Q: What does transition-state theory with Eckart tunneling on ωB97M-V//ωB97X-D3(BJ) give for the gas-phase ligand exchange Mo((CH3)3CN)2(N(CH3)2)2 + BH3 → MoH((CH3)3CN)2(N(CH3)2) + BH2N(CH3)2 (remark: not checked against measurements; in ωB97M-V at 300 °C it's limited by collisions, so only an upper bound; overstated, as the saddle lies below the reactants)?
A: The log10 of the high-pressure-limit rate constant (cm³ molecule⁻¹ s⁻¹) at 100 °C is -9.2, the log10 of the high-pressure-limit rate constant (cm³ molecule⁻¹ s⁻¹) at 200 °C is -9.2, the log10 of the high-pressure-limit rate constant (cm³ molecule⁻¹ s⁻¹) at 300 °C is -9.1 and the log10 of the high-pressure-limit rate constant (cm³ molecule⁻¹ s⁻¹) at 400 °C is -9.1.

Task: estimate the transition-state theory with Eckart tunneling on PW6B95-D3(BJ)//ωB97X-D3(BJ) result for the gas-phase oxidative addition of HF to Ru(dmbd)(CO)2 to give RuH(dmbd)F(CO)2 (dmbd: 2,3-dimethylbutadiene) (remark: the same calculation in ωB97M-V missed its lab check on rates; part of the path wasn't followed, so the barrier may be higher; may be far slower at low pressure).
Answer: log10 of the high-pressure-limit rate constant (cm³ molecule⁻¹ s⁻¹) at 100 °C -25.0, log10 of the high-pressure-limit rate constant (cm³ molecule⁻¹ s⁻¹) at 200 °C -22.6, log10 of the high-pressure-limit rate constant (cm³ molecule⁻¹ s⁻¹) at 300 °C -20.9 and log10 of the high-pressure-limit rate constant (cm³ molecule⁻¹ s⁻¹) at 400 °C -19.7

Q: What does transition-state theory with Eckart tunneling on PBE0-D3(BJ)//ωB97X-D3(BJ) give for the reaction of Ti(OH)3F with H2O to form Ti(OH)4 and HF in the gas phase (remark: the same calculation in ωB97M-V missed its lab check on rates)?
A: The log10 of the high-pressure-limit rate constant (cm³ molecule⁻¹ s⁻¹) at 100 °C is -18.6, the log10 of the high-pressure-limit rate constant (cm³ molecule⁻¹ s⁻¹) at 200 °C is -17.6, the log10 of the high-pressure-limit rate constant (cm³ molecule⁻¹ s⁻¹) at 300 °C is -17.0 and the log10 of the high-pressure-limit rate constant (cm³ molecule⁻¹ s⁻¹) at 400 °C is -16.5.

Q: What does transition-state theory with Eckart tunneling on r2SCAN-D4//ωB97X-D3(BJ) give for the gas-phase silylation RhCl3 + SiHCl3 → Rh(SiCl3)Cl2 + HCl (remark: not checked against measurements; a ground state's spin is unsure; overstated, as the saddle lies below the reactants)?
A: The log10 of the high-pressure-limit rate constant (cm³ molecule⁻¹ s⁻¹) at 100 °C is -9.6, the log10 of the high-pressure-limit rate constant (cm³ molecule⁻¹ s⁻¹) at 200 °C is -9.6, the log10 of the high-pressure-limit rate constant (cm³ molecule⁻¹ s⁻¹) at 300 °C is -9.5 and the log10 of the high-pressure-limit rate constant (cm³ molecule⁻¹ s⁻¹) at 400 °C is -9.6.

Task: estimate the transition-state theory with Eckart tunneling on PBE0-D3(BJ)//ωB97X-D3(BJ) result for the gas-phase oxidative addition Co(CH2CHCH2)(CO)2 + CH4 → CoH(CH2CHCH2)(CH3)(CO)2 (remark: the same calculation in ωB97M-V missed its lab check on rates; may be far slower at low pressure).
Answer: log10 of the high-pressure-limit rate constant (cm³ molecule⁻¹ s⁻¹) at 100 °C -31.4, log10 of the high-pressure-limit rate constant (cm³ molecule⁻¹ s⁻¹) at 200 °C -27.6, log10 of the high-pressure-limit rate constant (cm³ molecule⁻¹ s⁻¹) at 300 °C -25.0 and log10 of the high-pressure-limit rate constant (cm³ molecule⁻¹ s⁻¹) at 400 °C -23.2

Task: estimate the transition-state theory with Eckart tunneling on PW6B95-D3(BJ)//ωB97X-D3(BJ) result for the gas-phase reaction Hf(CH3CH(CH3)O)4 + SiH3NHSiH3 → Hf(CH3CH(CH3)O)3(N(SiH3)2) + CH3CH(CH3)OH (second reactant: a molecular model of an imide bridge; surface modeled: silicon nitride) (remark: not checked against measurements; overstated, as the saddle lies below the reactants).
Answer: log10 of the high-pressure-limit rate constant (cm³ molecule⁻¹ s⁻¹) at 100 °C -18.4, log10 of the high-pressure-limit rate constant (cm³ molecule⁻¹ s⁻¹) at 200 °C -18.2, log10 of the high-pressure-limit rate constant (cm³ molecule⁻¹ s⁻¹) at 300 °C -18.0 and log10 of the high-pressure-limit rate constant (cm³ molecule⁻¹ s⁻¹) at 400 °C -17.9

Task: estimate the transition-state theory with Eckart tunneling on r2SCAN-D4//ωB97X-D3(BJ) result for the gas-phase abstraction Ru(MeCp)2 + NH2 → Ru(cyclo[C(CH2)CHCHCHCH])(MeCp) + NH3 (remark: not checked against measurements).
Answer: log10 of the high-pressure-limit rate constant (cm³ molecule⁻¹ s⁻¹) at 100 °C -13.8, log10 of the high-pressure-limit rate constant (cm³ molecule⁻¹ s⁻¹) at 200 °C -13.7, log10 of the high-pressure-limit rate constant (cm³ molecule⁻¹ s⁻¹) at 300 °C -13.6 and log10 of the high-pressure-limit rate constant (cm³ molecule⁻¹ s⁻¹) at 400 °C -13.5

Task: estimate the transition-state theory with Eckart tunneling on r2SCAN-D4//ωB97X-D3(BJ) result for the reaction of WO(CH3O)F3 with CH3OH to form WO(CH3O)2F2 and HF in the gas phase (remark: the same calculation in ωB97M-V missed its lab check on rates; overstated, as the saddle lies below the reactants).
Answer: log10 of the high-pressure-limit rate constant (cm³ molecule⁻¹ s⁻¹) at 100 °C -13.5, log10 of the high-pressure-limit rate constant (cm³ molecule⁻¹ s⁻¹) at 200 °C -13.8, log10 of the high-pressure-limit rate constant (cm³ molecule⁻¹ s⁻¹) at 300 °C -14.0 and log10 of the high-pressure-limit rate constant (cm³ molecule⁻¹ s⁻¹) at 400 °C -14.1

Q: What does transition-state theory with Eckart tunneling on ωB97M-V//ωB97X-D3(BJ) give for the gas-phase oxidative addition Ir(Me-amd)(CO) + CH3CH2I → Ir(Me-amd)(C2H5)I(CO) (Me-amd: N,N'-dimethylacetamidinate) (remark: this method missed its lab check on rates; overstated, as the saddle lies below the reactants; may be far slower at low pressure; backside and radical paths weren't searched)?
A: The log10 of the high-pressure-limit rate constant (cm³ molecule⁻¹ s⁻¹) at 100 °C is -9.9, the log10 of the high-pressure-limit rate constant (cm³ molecule⁻¹ s⁻¹) at 200 °C is -11.0, the log10 of the high-pressure-limit rate constant (cm³ molecule⁻¹ s⁻¹) at 300 °C is -11.8 and the log10 of the high-pressure-limit rate constant (cm³ molecule⁻¹ s⁻¹) at 400 °C is -12.4.

Task: estimate the transition-state theory with Eckart tunneling on PBE0-D3(BJ)//ωB97X-D3(BJ) result for the vapor-phase protolysis AlH(CH3)2 + (CH3)2NNH2 -> AlH(CH3N(CH3)NH)(CH3) + CH4 (remark: the same calculation in ωB97M-V missed its lab check on rates).
Answer: log10 of the high-pressure-limit rate constant (cm³ molecule⁻¹ s⁻¹) at 100 °C -16.0, log10 of the high-pressure-limit rate constant (cm³ molecule⁻¹ s⁻¹) at 200 °C -15.9, log10 of the high-pressure-limit rate constant (cm³ molecule⁻¹ s⁻¹) at 300 °C -15.7 and log10 of the high-pressure-limit rate constant (cm³ molecule⁻¹ s⁻¹) at 400 °C -15.6

Q: What does transition-state theory with Eckart tunneling on r2SCAN-D4//ωB97X-D3(BJ) give for the gas-phase protolysis Pt(MeCp)(CH3)3 + (CH3)2NNH2 → Pt(CH3N(CH3)NH)(MeCp)(CH3)2 + CH4 (remark: the same calculation in ωB97M-V missed its lab check on rates)?
A: The log10 of the high-pressure-limit rate constant (cm³ molecule⁻¹ s⁻¹) at 100 °C is -39.4, the log10 of the high-pressure-limit rate constant (cm³ molecule⁻¹ s⁻¹) at 200 °C is -34.7, the log10 of the high-pressure-limit rate constant (cm³ molecule⁻¹ s⁻¹) at 300 °C is -31.5 and the log10 of the high-pressure-limit rate constant (cm³ molecule⁻¹ s⁻¹) at 400 °C is -29.2.

Q: What does transition-state theory with Eckart tunneling on PBE0-D3(BJ)//ωB97X-D3(BJ) give for the gas-phase ligand exchange Rh(EtCp)(CO)2 + AlH3 → RhH(CO)2 + AlH2(EtCp) (remark: not checked against measurements)?
A: The log10 of the high-pressure-limit rate constant (cm³ molecule⁻¹ s⁻¹) at 100 °C is -18.9, the log10 of the high-pressure-limit rate constant (cm³ molecule⁻¹ s⁻¹) at 200 °C is -16.3, the log10 of the high-pressure-limit rate constant (cm³ molecule⁻¹ s⁻¹) at 300 °C is -15.2 and the log10 of the high-pressure-limit rate constant (cm³ molecule⁻¹ s⁻¹) at 400 °C is -14.9.